Simulation summary

We ran r2SCAN on Cl on O's site next to N on O's site in monoclinic ZrO2 [P21/c] (charge 0, on the O site with 3 Zr at 2.05 to 2.16 Å and the O site with 4 Zr at 2.15 to 2.27 Å) and found that its Bader atomic charge at a single Zr site (distance to defect centre: 1.5 Å) is 2.54 e, its Bader atomic charge at a single O site (distance to defect centre: 2.2 Å) is -1.35 e, its ⟨q_Bader⟩ over 2 Zr atoms at 2.9 Å from the defect centre is 2.62 e, its Bader atomic charge at a single O site (distance to defect centre: 3.1 Å) is -1.30 e, its Bader atomic charge at a single Zr site (distance to defect centre: 3.1 Å) is 2.61 e and its Bader atomic charge at a single Zr site (distance to defect centre: 3.3 Å) is 2.60 e. When Zr on Al's site at the intrinsic stacking fault on (111) in AlSb [F-43m] (charge +1) is calculated with r2SCAN (VASP), the zirconium Bader net charge at the nearest site to the fault plane is 1.6 e, the minimum Zr–Sb separation for the site nearest the fault plane is 2.817 Å, the off-center displacement of Zr at the site closest to the fault plane is 0.07 Å, the net atomic charge of Zr from Bader analysis, far from the fault is 1.5 e, the shortest Zr–Sb bond length far from the fault is 2.813 Å and the distance of the Zr atom from its ideal site in the bulk-like region far from the fault is 0.00 Å. When an O vacancy defect in monoclinic hafnium zirconate [Pc, monoclinic] (polar orthorhombic phase, Hf and Zr in alternate (001) planes, charge +2, on the O site with 2 Hf at 2.04 to 2.14 Å and 1 Zr at 2.17 Å, atom: Zr with 6 O at 2.02 to 2.19 Å, 2.4 Å from the defect) is calculated with r2SCAN, the QTAIM atomic charge of Zr in the ground state is 2.63 e and the Δq_Bader(Zr) relative to the pristine bulk is -0.04 e. We ran r2SCAN (VASP) on zirconium replacing indium at the intrinsic stacking fault on the (111) plane in cubic indium monoarsenide [F4̄3m, cubic] (net charge +1 e) and found that its zirconium Bader net charge at the nearest site to the fault plane is 1.8 e, its minimum Zr–As separation for the site nearest the fault plane is 2.616 Å, its off-center displacement of Zr at the site closest to the fault plane is 0.02 Å, its net atomic charge of Zr from Bader analysis, far from the fault is 1.8 e, its shortest Zr–As bond length far from the fault is 2.620 Å and its distance of the Zr atom from its ideal site in the bulk-like region far from the fault is 0.00 Å. We ran r2SCAN on r2SCAN+rVV10 geometries on a Zr atom (bonded to 4 Cl, and to 2 O of the surface) of intact adsorbed ZrCl4 on amorphous SiO2 with 4.1 Si-CH3 per nm² (coverage 0.69 per nm²) (remark: one small patch, and a learned potential made the glass; at best metastable, as a reacted form is lower) and found that its atoms-in-molecules (AIM) charge on Zr in the ground state is 2.42 e, its Zr Bader charge (core-hole state, incl. hole charge) is 2.37 e and its adsorbate's uptake of Bader electrons in response to core ionisation (overstates the charge transfer) is 0.15. We ran r2SCAN+rVV10 on single Zr atom on freestanding monolayer 1H-MoS₂ with one Mo and its six coordinating S atoms removed (at its landing site) and found that its Zr Bader charge is 1.57 e, its Hirshfeld spin moment of Zr is 0.10 Bohr magnetons, its total spin moment M_tot is 2 Bohr magnetons, its minimum Zr–S separation is 2.66 Å and its minimum Zr–Mo separation is 3.03 Å. We ran r2SCAN on r2SCAN+rVV10 geometries on a Zr atom (bonded to 3 N and 5 C) of intact adsorbed ZrCp(NMe2)3 on bare Ir(111) surface (surface coverage 0.98 nm⁻²) (remark: at best metastable, as a reacted form is lower) and found that its atoms-in-molecules (AIM) charge on Zr in the ground state is 2.17 e, its Zr Bader charge (core-hole state, incl. hole charge) is 1.90 e and its adsorbate's uptake of Bader electrons in response to core ionisation (overstates the charge transfer) is 0.98. We ran r2SCAN on Zr_Ti substitutional defect in amorphous Ti₄₂C₁₇N₄₁ (arithmetic mean over sites) (remark: a learned potential made the glass) and found that its Zr Bader charge is 2.10 e, its Bader volume of Zr is 11.2 Å^3, its on-site magnetic moment of Zr is 0.0 Bohr magnetons and its nearest-neighbour distance from Zr is 2.08 Å.